First-principles data

rutile GeO2 (P42/mnm) with W/(W+Ge) = 6.25% (2.2×10²¹ cm⁻³) (periodic array of neutral dopants, at the undoped r2SCAN lattice, site symmetry mmm) was studied in DFT (r2SCAN) (remark: the same calculation in HSE06 missed its lab check; another form is close in energy, and other methods may prefer it; dopant states pin the Fermi level, so the carrier count is an estimate), where its change in optical m* on switching on spin-orbit coupling for the pristine host in the rigid-band approximation (RBA) at the same n-type carrier density equals 0.0 %.
m-phase ZrO2 with P21/c symmetry (on a (011) polar-phase template at -2% epitaxial strain, each phase in its own minimum-energy orientation) was studied in r2SCAN+rVV10 (remark: not checked against measurements), where its relative energy with respect to the ferroelectric Pca2_1 film equals -31.6 meV per formula unit.